Si2As2S in No. 9 by r2SCAN+rVV10 -> mass per unit volume 3.64 g/cm3, formation energy with respect to competing phases 47 meV per atom, cohesive energy per atom 4.02 eV/atom
rock-salt ZrO in Fm-3m by r2SCAN+rVV10 -> mass per unit volume 7.50 g/cm3, formation energy with respect to competing phases 453 meV per atom, cohesive energy per atom 6.93 eV/atom, electronic density of states at the Fermi level N(E_F) 0.44 per eV per atom
Ru2AuAl3 intermetallic in No. 164 by DFT (r2SCAN) -> mass per unit volume 9.61 g/cm3, formation energy with respect to competing phases 64 meV per atom, cohesive energy per atom 5.10 eV/atom, electronic density of states at the Fermi level N(E_F) 0.27 per eV per atom
Rb3WO4F in No. 140 by DFT (r2SCAN) -> mass per unit volume 4.79 g/cm3, formation energy with respect to competing phases 4 meV per atom, cohesive energy per atom 4.97 eV/atom
copper tantalum nitride (CuTaN2) in No. 194 by r2SCAN+rVV10 -> mass per unit volume 9.21 g/cm3, formation energy with respect to competing phases 147 meV per atom, cohesive energy per atom 6.25 eV/atom
lutetium tungsten oxide (Lu6WO12) in No. 148 by DFT (r2SCAN) -> mass per unit volume 9.76 g/cm3, formation energy with respect to competing phases -10 meV per atom, cohesive energy per atom 7.18 eV/atom
potassium indium oxide (KInO2) in No. 166 by DFT (r2SCAN) -> mass per unit volume 5.33 g/cm3, formation energy with respect to competing phases -117 meV per atom, cohesive energy per atom 4.05 eV/atom
hexagonal magnesium diboride by DFT-PBE -> mass per unit volume 2.64 g/cm3, formation energy with respect to competing phases -14 meV per atom, cohesive energy per atom 4.80 eV/atom, electronic density of states at the Fermi level N(E_F) 0.23 per eV per atom; vs experimental value: density = 2.57 g/cm³ (hexagonal, 298 K), cohesive energy = 4.673 eV per atom (derived from the formation enthalpy)
Hf4HgC3Bi2 in P-3m1 by r2SCAN+rVV10 -> mass per unit volume 12.24 g/cm3, cohesive energy per atom 6.36 eV/atom, electronic density of states at the Fermi level N(E_F) 0.161 per eV per atom
Li2BaPt2 intermetallic in No. 139 by DFT (r2SCAN) -> mass per unit volume 8.63 g/cm3, formation energy with respect to competing phases 63 meV per atom, cohesive energy per atom 3.93 eV/atom, electronic density of states at the Fermi level N(E_F) 0.14 per eV per atom
Li2Sr3Rh7 in R-3m by DFT (r2SCAN) -> mass per unit volume 7.63 g/cm3, cohesive energy per atom 4.10 eV/atom, electronic density of states at the Fermi level N(E_F) 0.63 per eV per atom
Si3BC3P in No. 156 by DFT (r2SCAN) -> mass per unit volume 3.12 g/cm3, formation energy with respect to competing phases 68 meV per atom, cohesive energy per atom 6.08 eV/atom
ZrAsP in No. 129 by DFT (r2SCAN) -> mass per unit volume 6.10 g/cm3, formation energy with respect to competing phases 42 meV per atom, cohesive energy per atom 4.98 eV/atom, electronic density of states at the Fermi level N(E_F) 0.35 per eV per atom
LiVO2(OH)2 in No. 43 by DFT (r2SCAN) -> mass per unit volume 2.76 g/cm3, formation energy with respect to competing phases 70 meV per atom, cohesive energy per atom 4.69 eV/atom
CdAl2Se4 in Fd-3m by DFT (r2SCAN) -> mass per unit volume 4.99 g/cm3, formation energy with respect to competing phases 58 meV per atom, cohesive energy per atom 3.54 eV/atom; vs experimental value: density = 5.13 g/cm³ (spinel, calculated from X-ray cell; phase made at 4.5 GPa and 400 C)
Zn(BF4)F in No. 15 by DFT (r2SCAN) -> mass per unit volume 3.25 g/cm3, formation energy with respect to competing phases -29 meV per atom, cohesive energy per atom 4.57 eV/atom
cesium cobalt oxide (CsCo2O4) in No. 82 by r2SCAN+U -> mass per unit volume 3.83 g/cm3
Ca2BiI in R-3m by DFT (r2SCAN) -> mass per unit volume 4.80 g/cm3, formation energy with respect to competing phases 21 meV per atom, cohesive energy per atom 3.29 eV/atom
lithium barium phosphate (LiBaPO4) in No. 173 by DFT (r2SCAN) -> mass per unit volume 4.03 g/cm3, formation energy with respect to competing phases 8 meV per atom, cohesive energy per atom 5.55 eV/atom
potassium lithium niobium oxide (KLi5Nb6O12) in No. 157 by DFT (r2SCAN) -> mass per unit volume 5.56 g/cm3, formation energy with respect to competing phases 21 meV per atom, cohesive energy per atom 5.94 eV/atom
ZrHgCd2 intermetallic in No. 63 by DFT-PBE -> mass per unit volume 10.00 g/cm3, formation energy with respect to competing phases 1 meV per atom, cohesive energy per atom 2.07 eV/atom, electronic density of states at the Fermi level N(E_F) 0.59 per eV per atom
cubic barium fluoride in No. 225 by r2SCAN+rVV10 -> mass per unit volume 4.97 g/cm3, cohesive energy per atom 5.56 eV/atom; vs experimental value: density = 4.89 g/cm³ (fluorite, single crystal), cohesive energy = 5.31 eV per atom (heats of formation)
RuB4S4 in No. 1 by DFT (r2SCAN) -> mass per unit volume 4.18 g/cm3, cohesive energy per atom 4.95 eV/atom
cesium barium rhodium germanide (CsBaRh4Ge4) in No. 129 by DFT (r2SCAN) -> mass per unit volume 6.94 g/cm3, formation energy with respect to competing phases 7 meV per atom, cohesive energy per atom 4.65 eV/atom, electronic density of states at the Fermi level N(E_F) 0.26 per eV per atom